Simulation summary

At the r²SCAN+rVV10 level, SrCaCdSb2 (Cmc21) shows a formation energy of -1.02 eV/atom.
At the r²SCAN+rVV10 level, RbCaBrCl2 (P4mm) shows a formation energy of -2.48 eV/atom.
According to r²SCAN+rVV10, Cs2InAsI6 (Fm-3m) has a formation energy of -0.94 eV/atom.
According to r²SCAN+rVV10, Cs2SbF5 (Cmcm) has a formation energy of -2.89 eV/atom.
At the PBEsol level, CaTc2Si2 (I4/mmm) shows a formation energy of -0.45 eV/atom.
At the r2SCAN level, Ba3TaSe5 (P63/mcm) shows a formation energy of -1.75 eV/atom.
At the HSEsol level, Be3P2 (I41/acd) shows a formation energy of -0.33 eV/atom.
At the PBE level, MnP2O6 (C2) shows a formation energy of -1.97 eV/atom.
According to r2SCAN, K2BaVAs2 (C2/m) has a formation energy of -0.66 eV/atom.
According to r2SCAN, LaCrN2 (Fdd2) has a formation energy of -0.95 eV/atom.
According to r2SCAN, Nb2OsAl3 (P63/mmc) has a formation energy of -0.51 eV/atom.
At the r²SCAN+D4 level, S3O4Cl6 (C2) shows a formation energy of -0.56 eV/atom.